1. La5PAs4 in Immm, orthorhombic, (010) slab, 9.1 Å film: vdW-DF3-opt1 average DOS within approximately ±0.2 eV of the Fermi level 0.049 states/eV per atom
2. sodium ruthenium fluoride Na2RuF6 in P-31m, trigonal, neutral antisite ruthenium on the sodium sublattice (RuNa), 27-atom cell: HSE06 average DOS within approximately ±0.4 eV of the Fermi level 0.154 states/eV per atom, degree of spin polarisation around EF -100 %, net μ_spin per cell 5 Bohr magnetons, maximum atom-resolved spin moment 1.026 Bohr magnetons
3. calcium hafnium zirconium antimonide Ca2HfZrSb4 in P2/m, monoclinic, arsenic dopant on an antimony site (AsSb) (next to 3 Ca, 1 Hf and 2 Zr), 1 in 16: r²SCAN+SOC average DOS within approximately ±0.4 eV of the Fermi level 0.215 states/eV per atom
4. KAgReBrCl5 in P1, triclinic: PBEsol (remark: doubtful) hole conductivity effective mass (directional harmonic mean) 2.400 m_0
5. In5P2As3 in C2, (100) surface, 9.5 Å film: HSE06 ionization potential (IP) 4.81 eV
6. Nb3Mo2CrC6 in C2/m: PBEsol mean nearest-neighbour (NN) distance of carbon for a coordination number of 6 2.209 Å
7. LiCaSb in Pnma, Cd substituting for Li, 1 in 8: HSE06 (remark: doubtful: it includes the strain energy of another functional's geometry) ΔE_sub 1.67 eV
8. Na2Li2NpO5 in Cm, Pt substituting for Na (site 1 of 2), 1 in 8: LDA+U net μ_spin per cell 5 Bohr magnetons